Calculated properties

We ran full matrix elements in PBEsol, on HSE06's bands on tetragonal AgCd2AlSe4 (#121) and found that its hole mobility from full matrix elements is 32 cm²/(V s). When cubic RhSbSe (#198) is calculated with full matrix elements in PBEsol, on HSE06's bands (remark: not converged), the hole mobility from full matrix elements is 400 cm²/(V s). When 2H-molybdenum(IV) sulfide (#194) is calculated with full matrix elements in PBEsol, on HSE06's bands, the hole mobility from full matrix elements is 420 cm²/(V s).